SevenNet-0 (machine-learned potential) run on MgPd2Ga (space group P4/mmm) finished: volume = 15.6 Å³ per atom